compound  space group  case  method  lattice constant a [Å]  lattice constant c [Å]  density [g/cm³]  mean distance to the nearest neighbour [Å]  shortest distance from Zr to its first shell of neighbours [Å]  longest distance from Zr to its first shell of neighbours [Å]
In2ZrN2S2  P-6m2  under 4 GPa pressure  PBE  3.541  11.30  5.586  2.398  2.045  2.045